When the Si dangling bond backed by Si_2O, with added CH$_{3}$, in the interface region of HfO$_{2}$ on a Si(001) substrate (at a depth of 0.5 Å in Si, measured from interface 1 between its upper (001) face and HfO$_{2}$) is calculated with HISS (remark: one site in one model; the site was built around H, so may be tight; a lower structure may be missing; not checked against measurements), the CH$_{3}$-radical binding energy (bound if >0), q = 0 before and after binding is 2.88 eV, the CH$_{3}$ binding energy (positive = bound), free-radical reference, Fermi level at the top of the Si valence band is 2.46 eV, the energy to remove the bound CH$_{3}$ as a free radical, with E$_{F}$ at mid-gap of Si is 2.88 eV and the binding energy of CH$_{3}$ relative to the free radical (positive = bound), Fermi energy at the Si conduction band edge is 2.84 eV.
When the reaction Al(acac)I* → Al(acac)* + I* on Al-terminated NiAl(100) (acac: acetylacetonate) is calculated with harmonic transition-state theory on RPBE//rev-vdW-DF2 (remark: close to its periodic image, so may depend on the cell's size), the log10(k$_{f}$/s⁻¹) at 200 °C is 6.1, the log10(k$_{f}$/s⁻¹) at 300 °C is 7.3, the log10(k$_{f}$/s⁻¹) at 400 °C is 8.2 and the log10 of the reverse rate constant in s⁻¹ at 300 °C, per site at unit coverages is 8.7.